DFT results

Within GGA-PBEsol, an interstitial Cr atom (Cr<sub>i</sub>) in wurtzite zinc(II) oxide (space group P6<sub>3</sub>mc) (in the most stable geometry along its diffusion pathway) (remark: not checked against measurements) is found to have a charge-state +3 relaxation volume, Fermi level pinned to the valence band edge of 17.1 Å3 and a defect relaxation volume in charge state +3 at E<sub>F</sub> = E<sub>CBM</sub> of 21.8 Å3.

The reaction F* + H* → HF(g) (recombinative desorption) at two bonded surface atoms (Si-F and Si-H) on otherwise hydrogen-terminated Si(110) surface (1.25 nm² surface cell) was studied in r²SCAN+rVV10, where its TS distance between the F and H atoms that become bonded equals 1.06 Å, its transition-state interatomic distance of the Si–H bond broken in the reaction equals 2.04 Å, its transition-state interatomic distance of the Si–F bond broken in the reaction equals 1.97 Å and its ν<sub>i</sub>(TS), lower bound equals 386 1/cm.

Within optB88-vdW//rev-vdW-DF2, the reaction CC(C)O* → CCO* + C* on Mo(110) (remark: not checked against measurements) is found to have a surface reaction energy ΔE, each adsorbate in its own cell of -0.67 eV.

Ni-doped m-Hf<sub>0.5</sub>Zr<sub>0.5</sub>O<sub>2</sub> (P21/c), 9.38 cat% Ni, with 4.69% compensating O vacancies (unstressed, disorder represented by a single Zr<sub>15</sub>Hf<sub>14</sub>Ni<sub>3</sub>O<sub>61</sub> quasirandom cell) was studied in GGA-PBEsol (remark: not checked against measurements), where its E − E_Pca2_1 equals -44.6 meV per formula unit.

Within rev-vdW-DF2, CH<sub>3</sub>O on IrAl(110) with mixed Al/Ir termination (surface cell area 1.02 nm²) (remark: the surface itself rearranges; at best metastable in rev-vdW-DF2; may be far too high, as forms that rebuild the surface were set aside) is found to have a work function Φ at 12.7 nm⁻² of 3.76 eV and an average Bader charge per adsorbate at a coverage of 12.7 nm⁻² of -0.79 e.

Within rev-vdW-DF2, the reaction BHN(C(CH3)(NCH3))(CH3)* → BN(C(CH3)(NCH3))(CH3)* + H* on Rh(111) is found to have a B–H distance in the transition state, breaking bond of 1.94 Å, a magnitude of the imaginary frequency at the transition state in the rigid-slab approximation of 327 1/cm, a q<sub>Bader</sub>(ads) at the TS of 0.02 e and a ZPVE correction to the forward barrier height of -0.07 eV.

Within harmonic transition-state theory on RPBE//rev-vdW-DF2, SiBrCl(a) → SiBr(a) + Cl(a) on the Si-terminated (112) face of the tetragonal polymorph of MoSi<sub>2</sub> is found to have a log10(k<sub>f</sub>/s⁻¹) at 200 °C of 9.3, a log10(k<sub>f</sub>/s⁻¹) at 300 °C of 9.9 and a log10(k<sub>f</sub>/s⁻¹) at 400 °C of 10.3.

the protonolysis reaction TiI₄(g) + HCl(g) → TiClI₃(g) + HI(g) was studied in CCSD(T)//ωB97X-D3(BJ) (remark: the same calculation in ωB97M-V missed its lab check on activation energies; its basis overbinds saddles with such heavy atoms, so the barrier is probably too low), where its activation enthalpy at 298 K relative to the separated reactants on the singlet surface equals 60.9 kJ/mol.